{"formula": "Ge3Ni4Sn5", "sg": "P-43m, no. 215", "xc": "HSE06", "volume [Å³ per atom]": 18.2}
{"formula": "I3KSr", "sg": "Cmcm, no. 63", "case": "under 2 GPa", "xc": "r²SCAN", "volume [Å³ per atom]": 39.9}
{"formula": "CdMg4O6Zn", "sg": "C2/m, no. 12", "xc": "SevenNet-0+D3(BJ) (machine-learned potential)", "volume [Å³ per atom]": 10.1}
{"formula": "As4GaIn3", "sg": "P-4m2, no. 115", "case": "+1.5% (110) biaxial strain", "xc": "LDA", "volume [Å³ per atom]": 26.9}
{"formula": "lanthanum nickel borocarbide", "sg": "I4/mmm, no. 139", "xc": "r²SCAN", "volume [Å³ per atom]": 11.6}
{"formula": "V3S2Se4", "sg": "P-3m1", "xc": "r2SCAN+D3(BJ)", "volume [Å³ per atom]": 19.4}
{"formula": "Ca2Pt2Cd", "sg": "C2/m", "xc": "HSE06", "volume [Å³ per atom]": 22.6}
{"formula": "Br2I2MoO", "sg": "C2/m, no. 12", "xc": "r2SCAN+rVV10", "volume [Å³ per atom]": 27.8}